* a-InGaZnO4, O atom (bonded to 3 In and 1 Zn; 2.77 Å from the defect) at interstitial H (charge +1; as a hydroxyl; nearest metals In at 2.6 Å, In at 2.6 Å, In at 2.8 Å, Ga at 3.3 Å and In at 3.3 Å): HSE06 on r²SCAN geometries (remark: such values missed their lab check; a learned potential made the glass) ¹⁷O quadrupole coupling constant (C_Q) 2.58 MHz